First-principles data

[rev-vdW-DF2] reaction Ru(MeCp)2* → Ru(MeCp)* + (MeCp)* on Ru(0001) precovered with 7.5 NH per nm², supercell area of 1.59 nm² (remark: the layer has a lower arrangement that the search missed; DFT didn't follow the whole path): breaking Ru-C bond distance at the TS = 2.19 Å, ν‡ (magnitude of the imaginary frequency, fixed slab) = 70 1/cm, net Bader charge on the adsorbate in the activated complex = -0.38 e, ZPVE correction to the forward barrier height = -0.21 eV
[rev-vdW-DF2] the reaction Ru(acac)2(CO)2* → Ru(acac)2(CO)* + CO* on Al-terminated RuAl(100) precovered with 22.3 Ru per nm², 1.61 nm² cell, acac: acetylacetonate (remark: the program warned about an electronic state; the search may have missed a lower arrangement of the layer): breaking Ru-C bond distance at the TS = 2.53 Å, ν‡ (magnitude of the imaginary frequency, fixed slab) = 45 1/cm, net Bader charge on the adsorbate in the activated complex = -1.24 e, ZPVE correction to the forward barrier height = -0.09 eV